Calculated properties

Within PBEsol, cubic perovskite O3PbTi is found to have a G_VRH of 99.17 GPa, an aggregate Young's modulus Y (VRH) of 253.7 GPa, a C11 of 320.0 GPa, a C12 of 127.4 GPa and a C44 of 101.1 GPa. Experimentally, O3PbTi (Pm-3m) has a C11 of 234 GPa (cubic paraelectric, 783 K) and a C44 of 62 GPa (cubic paraelectric, 783 K). Experimentally, O3PbTi (P4mm) has a Young's modulus of 81 GPa (298 K).
Within PBEsol, Pb2SSe in P4/nmm (-1.6% uniaxial strain along [001]) is found to have a uniaxial stress σ (positive in tension) of -2.541 GPa.
Within LDA, AsSb3Se3 in R3m is found to have a V/N of 28 Å³/atom.
SnCN2H5Br3 in Amm2 was studied in PBEsol, where its heat of formation equals -0.6 eV/atom.
PdPt3Si4 in I4mm was studied in PBEsol, where its theoretical band gap equals 0.0 eV.
Within r2SCAN, HfN4Ti3 in C2/m (biaxially strained by +4.5% in the (001) plane) is found to have a V/N of 11 Å³/atom.
CrMnZr in Amm2 was studied in PBE, where its V/N equals 15 Å³/atom.
Within HSE06, GeSc4Te7 in P-3m1 is found to have a theoretical band gap of 1.1 eV.
Within MACE-MPA-0 (machine-learned potential), Be3HgO4 in I-42m is found to have a V/N of 9 Å³/atom.
Within PBE, orthorhombic NiSiTi (under biaxial strain of +3% in the (100) plane, other dimensions fixed) is found to have a theoretical band gap of 0.0 eV.
rock-salt HfN in Fm-3m (on the lattice of ScN) was studied in PBEsol (remark: doubtful), where its C11 equals 688.0 GPa, its Poisson's ratio from the Hill-averaged bulk and shear moduli equals 0.263 and its aggregate compressional wave velocity V_P equals 6.157 km s⁻¹. Measurements on unstrained HfN (cubic, Fm-3m) find a Poisson's ratio of 0.25. Measurements on unstrained HfN (rock salt, Fm-3m) find a C11 of 679 GPa.
A free-standing 2D crystal of GeSeSnTe (in-plane uniaxial ε = -1.6%, ⊥ shortest lattice translation) was studied in PBE (remark: doubtful), where its E_vac − E_CBM equals 3.2 eV.